Calculations on a surface In atom (bonded to 5 O, and to F of the adsorbate; 0.9 Å below the adsorbate-free surface's top heavy atom; one of 2 alike) beside reacted SiF4 (split into F3Si (on O) and F (on In)) on adsorbate-free In₂O₃(111) in the bixbyite structure (surface coverage 0.56 nm⁻²) with r2SCAN on r2SCAN+rVV10 geometries (remark: other products may be lower) yield a ground-state Bader charge of In of 1.97 e, a final-state partial charge on In from Bader analysis, including the charge of the core hole of 2.41 e and a spread of the In 3d5/2 initial-state shifts across like atoms (highest minus lowest) of 0.26 eV.
With DFT (r2SCAN), we obtain for vacancy-mediated migration of In in cubic ZrN in Fm-3m (substituting for N, as a complex with a vacant N site) a q_Bader(In) at the transition state of -1.47 e, a μ(In) at the transition state of 0 μB, a saddle-point relaxation volume of 30.0 Å^3, a minimum In-Zr distance at the transition state of 2.50 angstrom and a minimum In-N distance at the transition state of 3.15 angstrom.
With DFT (r2SCAN), we obtain for a defect pair of a N-for-P substitution and a P vacancy defect in zinc-blende InP (q = -1) a Bader charge of one In atom 1.0 Å from the defect center of 0.68 e, a Bader charge of one In atom 2.7 Å from the defect center of 0.60 e, a Bader charge of one In atom 3.0 Å from the defect center of 0.96 e, a Bader charge of one In atom 3.1 Å from the defect center of 0.95 e, a Bader charge of one In atom 3.2 Å from the defect center of 0.59 e and an average Bader charge of 2 P atoms 3.3 Å from the defect center of -0.83 e.
With r2SCAN on r2SCAN+rVV10 geometries, we obtain for an In atom (in C2H6In; bonded to 2 C, and to 2 O of the surface) of the adsorbed product of the step O-H* + InMe3 → O-InMe2* + CH4 on hydroxyl-terminated bixbyite Y₂O₃(111) with 3.1 bridging OH groups per square nanometer (surface coverage 0.52 nm⁻²) (remark: the product may have lower forms) a ground-state Bader charge of In of 1.39 e, a final-state partial charge on In from Bader analysis, including the charge of the core hole of 1.76 e and a ΔN_Bader of the adsorbate (core-hole state minus ground state, overestimates charge transfer) of 0.29.
With DFT (r2SCAN), we obtain for vacancy-mediated migration of In in orthorhombic TiSi₂ in Cmcm (replacing silicon, paired with a silicon vacancy, with a < c < b) a q_Bader(In) at the transition state of -0.01 e, a μ(In) at the transition state of 0 μB, a saddle-point relaxation volume of 4.9 Å^3, a minimum In-Si distance at the transition state of 2.59 angstrom and a minimum In-Ti distance at the transition state of 2.73 angstrom.
With DFT (r2SCAN), we obtain for vacancy-mediated migration of In in hexagonal ZrB₂ in P6/mmm (substituting for Zr, as a complex with a vacant Zr site) a Bader charge of In in the lowest-energy configuration of 1.09 e, a magnetic moment of In in the lowest-energy state of 0 μB, a relaxation volume in the lowest-energy state of -1.8 Å^3, a nearest indium-boron separation in the lowest-energy state of 2.47 angstrom and a nearest indium-zirconium separation in the lowest-energy state of 3.03 angstrom.
Calculations on an In atom (in C5H8InO3; bonded to 3 O, and to 3 O of the surface) of the adsorbed product of the step O-In(acac)2* + H2O → O-In(OH)(acac)* + Hacac (earlier: In(acac)3 binds at O-H and loses acac as Hacac) on amorphous InGaZnO4 with 6.9 OH per nm² (coverage 0.86 per nm²) with r2SCAN on r2SCAN+rVV10 geometries (remark: one small patch, and a learned potential made the glass; the surface is metastable, as it has a lower form; the product may have lower forms) yield a ground-state Bader charge of In of 1.99 e, a final-state partial charge on In from Bader analysis, including the charge of the core hole of 2.44 e and a ΔN_Bader of the adsorbate (core-hole state minus ground state, overestimates charge transfer) of 0.32.
Calculations on an additional indium atom in the amorphous Ru₇₀Ta₃₀ matrix (optimized from starting points in the largest free-volume pockets, avg. over sites) with DFT (r2SCAN) (remark: a learned potential made the glass) yield an In Bader charge at the local minimum of 0.23 e, a Bader volume of In at its equilibrium site of 15.5 Å^3, a magnetic moment of In at its equilibrium site of 0 μB and a nearest-neighbour distance from In at its equilibrium position of 2.61 angstrom.
With DFT (r2SCAN), we obtain for an additional indium atom in the amorphous Ta₄₀W₃₅Si₂₅ matrix (optimized from starting points in the largest free-volume pockets, avg. over sites) (remark: a learned potential made the glass) a Bader charge of In at the transition state of the easiest hop of -0.22 e, a VB(In) at the TS of the lowest-Ea hop of 17.8 Å^3, a local moment on the In atom at the top of the lowest migration barrier of 0 μB and a nearest-neighbour distance of In at the saddle point of the lowest-barrier hop of 2.52 angstrom.
With DFT (r2SCAN), we obtain for In migration by the vacancy mechanism in AuAl2 in Fm-3m (on Al's site, paired with a vacancy of Al) a q_Bader(In) at the transition state of 0.55 e, a μ(In) at the transition state of 0 μB, a saddle-point relaxation volume of 8.9 Å^3, a minimum In-Au distance at the transition state of 2.70 angstrom and a minimum In-Al distance at the transition state of 3.03 angstrom.
With DFT (r2SCAN), we obtain for an In-for-Al substitution in cubic ScAl in Pm-3m a Bader charge on In of -1.36 e, a magnetic moment on the In atom of 0 μB, a defect relaxation volume of 6.8 Å^3, a shortest indium-scandium distance of 2.96 angstrom and a shortest indium-aluminum distance of 3.37 angstrom.